## monoclinic TaAgCa2O6 in P21/m, monoclinic
DFT (r2SCAN) results
V/N: 12.9 Å³ per atom

## tetragonal ordered Sr3Ge0.75Si0.25O2 in P42/nmc, tetragonal
DFT (r2SCAN) results
V/N: 21.7 Å³ per atom

## rhombohedral AlCeCaGeO6 in R3, rhombohedral
r²SCAN+U results
V/N: 10.6 Å³ per atom

## triclinic LiBa7Ca8O32 in P1, triclinic
PBE0 results
V/N: 14.7 Å³ per atom

## orthorhombic Sn2Zr in Fddd, orthorhombic
hybrid DFT (HSE06) results
V/N: 25.4 Å³ per atom

## tetragonal AlLa2BaO4N in I4/mcm, tetragonal
r²SCAN+rVV10 results
V/N: 15.2 Å³ per atom

## Ca5Cu2Ga2As4S2 in R-3m
r²SCAN+rVV10 results
V/N: 21.6 Å³ per atom

## trigonal Zr6Ra2N9 in P-3, trigonal
DFT (r2SCAN) results
V/N: 22.7 Å³ per atom